We ran EAM (force field) on the (11-20) surface of CoPd [R-3m] (5.4 Å film) and found that its surface energy σ is 1.91 J/m².

When the (111) intermetallic Pt3Hg surface [Pm-3m] (11.6 Å slab) is calculated with LDA (remark: doubtful: it includes the strain energy of another functional's geometry), the surface energy σ is 1.54 J/m².

We ran LDA on the (101) Bi2O2Se surface [I4/mmm] (7.3 Å slab) and found that its mean distance to the closest neighbouring atom is 2.304 Å, its distance between the top and bottom atomic planes of the slab is 5.769 Å and its minimum distance between any two atoms is 2.145 Å.

We ran PBE on the (11-20) surface of barium aluminum phosphide BaAl2P2 [P6_3/mmc] (4.0 Å slab) and found that its theoretical minimum vertical band gap is 0.954 eV.